Calculations on orthorhombic Ba₃LaAs₂ (Immm, no. 71) with PBEsol yield a D_calc of 5.790 g/cm3, a mean distance to the closest neighbouring atom of 3.258 Å, a length of lattice vector a of 4.664 Å, a lattice parameter c of 17.43 Å and a mean As-site bond distance (CN = 9) of 3.391 Å.
With r2SCAN, we obtain for YNbCoAu (Amm2) (at 12 GPa) a maximum distance from Co to its first-shell neighbors of 2.703 Å and a ΔV/V0 of -8.110 %.